First-principles data

| formula | space group | system | experiment | method | result |
|---|---|---|---|---|---|
| orthorhombic Ga$_4$As$_3$Bi | Pmm2, No. 25 | P = 6 GPa | - | PBEsol | volume 22.7 Å³/atom |
| tetragonal Cs$_2$Tl$_2$BrCl$_5$ | I4mm, No. 107 | [100] axis strained by -3.6%, remaining dimensions unchanged | - | PBEsol | mean distance to the nearest neighbour 2.862 Å; shortest distance from Tl to its first shell of neighbours 2.582 Å; longest distance from Tl to its first shell of neighbours 3.065 Å |
| trigonal Na$_6$S$_5$O | P31m, No. 157 | biaxially strained by -1.5% in the (0001) plane | - | PBEsol | lattice constant a 7.319 Å; lattice constant c 5.235 Å; density 2.148 g/cm³; mean distance to the nearest neighbour 2.257 Å; shortest distance from O to its first shell of neighbours 1.713 Å; longest distance from O to its first shell of neighbours 1.713 Å |
| cubic cesium silver antimony bromide | - | - | - | r2SCAN | formation energy -1.36 eV/atom |
| La4InSnSi4 | P4/m | at 1.5 GPa | - | r2SCAN | volume 25.0 Å³/atom |
| tetragonal HZO | P$\bar{4}$m2, No. 115 | - | - | GW (G0W0@PBE) | theoretical smallest direct gap 6.019 eV |
| Na$_2$NiAlF$_7$ weberite | - | applied [100]–[001] shear of +3.6% | unstrained Na2NiAlF7 (phase not stated): ordered moment 1.1 μB (for Ni, 4.2 K, neutron diffraction) | PBEsol | largest spin moment on one atom 1.648 μB; energy relative to the unstrained cell 1.473 meV/atom; shear stress 1.108 GPa |
| In2CO | P3m1 | - | - | PBE | formation energy -0.07 eV/atom |
| tetragonal Ti$_2$WC$_3$ | I4/mmm, No. 139 | - | - | AM05 | density of states within about 0.2 eV of the Fermi level 0.359 states/eV per atom |
| monoclinic MgNa$_2$SnSe$_4$ | C2/m, No. 12 | - | - | PBE | volume 24.2 Å³/atom |
| RhAuGe2 | Pmn21 | - | - | PBEsol | formation energy -0.28 eV/atom |
| tetragonal silver indium molybdate | I$\bar{4}$, No. 82 | P = 10 GPa | - | PBE | mean electron effective mass 0.96 m_e |
| tetragonal ZnCdNi$_4$O$_8$ | I$\bar{4}$m2, No. 119 | - | - | PBE | lattice constant a 5.880 Å; lattice constant c 8.690 Å; density 5.975 g/cm³; mean distance to the nearest neighbour 1.964 Å |
| monoclinic ZrTi$_2$PtSi$_4$ | Pm, No. 6 | - | - | PBEsol | formation energy -0.68 eV/atom |
| monoclinic GaAlP$_2$ | Cm, No. 8 | - | - | PBE | mean distance from the P site to its 4 nearest neighbours 2.385 Å |
| orthorhombic NaZnHBr$_2$ | Pmmm, No. 47 | P = 15 GPa | - | PBE | volume 16.1 Å³/atom |